Computed values

compound; system; functional; remark; Si-C distance (forming bond) [Å]; Si-C Mayer bond order (forming bond)
transition state of the gas-phase reaction HfCpCl3 + cyclo[OSiH2OSiH2OSiH2OSiH2] → Hf(OSiH2OSiH2OSiH2OSiH2(cyclo[CHCHCHCHCH]))Cl3; "singlet path; second reactant: a molecular model of a siloxane ring of four Si; surface modeled: silica"; ωB97X-D3(BJ); another of the model's groups binds in the highest saddle, which may lie too low; 2.75; 0.17